| Compound | Space group | Case | Theory | Substitutional energy [eV] |
|---|---|---|---|---|
| platinum telluride PtTe | R-3m, no. 166 | zirconium dopant on a platinum site (ZrPt), 1 in 14 | rVV10 | -0.8 |
| nickel | - | substitutional zirconium (ZrNi), 1 in 27 | PET-OMat-S (machine-learned potential) | -1.0 |
| CuGe3As4 | Pmn21 | Ga substituting for As (site 1 of 3), 1 in 16 | r²SCAN | -0.3 |
| FrMnSb | P4/nmm | P substituting for Sb, 1 in 8 | r²SCAN | -0.2 |